Calculations on orthorhombic Mo2WO9 (Cmmm, #65) with DFT (r2SCAN) yield a Debye temperature (elastic) of 655.7 K.